Simulation summary

Within r2SCAN, Nb2SiC [P4/mmm] is found to have a Debye temperature from elastic constants of 579.4 K.
Within SevenNet-l3i5 (machine-learned potential), ordered GaP0.75Sb0.25 [Amm2] is found to have a Debye temperature from elastic constants of 319.0 K.
Within PET-OMat-S+D3(BJ) (machine-learned potential), InGaSb2 [Pmc21] is found to have a Debye temperature from elastic constants of 208.2 K.
Within CHGNet 0.3.0 (machine-learned potential), face-centered cubic titanium is found to have a Debye temperature from elastic constants of 151.1 K. As measured, Ti (hcp, P63/mmc) has a Debye temperature of 426 K (0 K, calorimetric).
CuAu-ordered InGaP2 [P-4m2] was studied in WC, where its Debye temperature from elastic constants equals 344.7 K.
Within PBEsol, ordered Hg0.25Mg0.75S0.5Se0.5 [P3m1] is found to have a Debye temperature from elastic constants of 224.2 K.
AlGa2N3 [Imm2] (at p = 8 GPa) was studied in r2SCAN, where its Debye temperature from elastic constants equals 704.1 K.
ordered Ge0.875Sn0.125 [Cm] was studied in MACE-MPA-0 (machine-learned potential), where its Debye temperature from elastic constants equals 302.2 K.
ordered Si0.5Sn0.5 [Imm2] was studied in r2SCAN, where its Debye temperature from elastic constants equals 299.4 K.
InGaAlP3 [P3m1] was studied in r2SCAN, where its Debye temperature from elastic constants equals 406.6 K.
Within PBEsol, In2IrLi [Fm-3m] is found to have a Debye temperature from elastic constants of 265.1 K.
Within PBEsol, Pb7S5Te2 [C2/m] is found to have a Debye temperature from elastic constants of 210.2 K.
Within PBEsol, gold is found to have a Debye temperature from elastic constants of 146.2 K. When it is measured, the Debye temperature is 170 K (approximate).
BNaSe2 [Amm2] was studied in MACE-MPA-0 (machine-learned potential), where its Debye temperature from elastic constants equals 209.9 K.
GaAlAsSb [P3m1] was studied in r2SCAN, where its Debye temperature from elastic constants equals 321.4 K.
Al2PAs [Cm] was studied in PET-OMat-S+D3(BJ) (machine-learned potential), where its Debye temperature from elastic constants equals 442.3 K.
Within r2SCAN, In2GaSb2As [Imm2] is found to have a Debye temperature from elastic constants of 231.5 K.
GeSe2Zn [R-3m] was studied in LDA, where its Debye temperature from elastic constants equals 292.7 K.
2H-silicon carbide [P63mc] was studied in r2SCAN, where its Debye temperature from elastic constants equals 1191 K. In the lab, SiC (phase not stated) shows a Debye temperature of 1200 K (298 K).
Within PBEsol, zinc telluride [R3m] is found to have a Debye temperature from elastic constants of 226.0 K. Experiment gives ZnTe (zincblende, F-43m) a Debye temperature of 223 K (from elastic constants, low-temperature limit).
Li2TaSbO6 [R-3] was studied in AM05, where its Debye temperature from elastic constants equals 585.6 K.
Ge6SSe3Te2 [Cm] was studied in r2SCAN, where its Debye temperature from elastic constants equals 223.0 K.
Within PBEsol, MgNiF4 [Cmmm] is found to have a Debye temperature from elastic constants of 508.9 K.
MnPtSb [I-4m2] was studied in SevenNet-l3i5 (machine-learned potential) (remark: not the ground state; doubtful), where its Debye temperature from elastic constants equals 178.6 K.
HgO [P3121] was studied in MACE-MPA-0 (machine-learned potential), where its Debye temperature from elastic constants equals 149.0 K.
In3AsSb2 [Imm2] was studied in PBEsol, where its Debye temperature from elastic constants equals 206.7 K.
In2GaAlSb4 [Cm] was studied in PBE+D3 (remark: doubtful), where its Debye temperature from elastic constants equals 219.4 K.
AlAs3Ga2 [P3m1] was studied in MACE-MPA-0 (machine-learned potential), where its Debye temperature from elastic constants equals 315.5 K.
Within LDA, In3BP2As2 [Pmm2] is found to have a Debye temperature from elastic constants of 281.8 K.
hexagonal-diamond germanium (initial structure: lonsdaleite) was studied in PBE, where its Debye temperature from elastic constants equals 335.0 K. When Ge (diamond, Fd-3m) is measured, the Debye temperature is 370 K.
Within PET-OMat-S (machine-learned potential), GaAs [P63/mmc] is found to have a Debye temperature from elastic constants of 172.7 K. Experimentally, GaAs (zincblende, F-43m) has a Debye temperature of 346 K (from elastic constants).
Within GFN1-xTB (tight binding), GeSi7 [I-42m] (on the lattice of SnSi7) is found to have a Debye temperature from elastic constants of 492.1 K.